Calculated properties

Calculations on a He(i) center in cassiterite (SnO2) (most stable configuration on the diffusion path) with HSE06 (remark: not checked against measurements) yield an algebraically smallest eigenvalue of P_ij, the elastic dipole tensor, in the 0 charge state (positive if the crystal expands) of 1.0 eV, an intermediate eigenvalue of the elastic dipole tensor in charge state 0 (positive for lattice expansion) of 1.1 eV and a highest principal component of the elastic dipole tensor, P_max (charge state 0, positive for expansion of the host) of 6.4 eV.
With r2SCAN, we obtain for Sc on Hf's site next to a vacancy of O in HfZrO4 (space group Pc) (an ordered alloy, in its lowest form at each charge) (remark: not checked against measurements) a min eig(P_ij), elastic dipole tensor, q = +1, E_F − E_VBM = 0 (positive for expansion) of -4.8 eV, an elastic dipole P_mid (intermediate eigenvalue, positive for outward expansion of the crystal), charge +1, E_F = VBM of 2.5 eV and a largest elastic dipole eigenvalue at charge +1, Fermi energy at the valence-band maximum (positive if the lattice expands) of 4.5 eV.
With r2SCAN, we obtain for the Si(Al)–Si(Al) pair in theta-Al2O3 (global-minimum configuration found for each charge state) (remark: the pair may not be bound; not checked against measurements) a min eig(P_ij), elastic dipole tensor, q = +2, E_F − E_VBM = 0 (positive for expansion) of -8.4 eV, an elastic dipole P_mid (intermediate eigenvalue, positive for outward expansion of the crystal), charge +2, E_F = VBM of -3.7 eV and a largest elastic dipole eigenvalue at charge +2, Fermi energy at the valence-band maximum (positive if the lattice expands) of -1.1 eV.
With DD-r2SCAN, we obtain for a Te(As) center in CuAu-I ordered InGaAs2 (ordered phase of the alloy, minimum-energy defect configuration at each q) (remark: not checked against measurements) a min eig(P_ij), elastic dipole tensor, q = +1, E_F − E_VBM = 0 (positive for expansion) of 4.3 eV, an elastic dipole P_mid (intermediate eigenvalue, positive for outward expansion of the crystal), charge +1, E_F = VBM of 6.2 eV and a largest elastic dipole eigenvalue at charge +1, Fermi energy at the valence-band maximum (positive if the lattice expands) of 7.9 eV.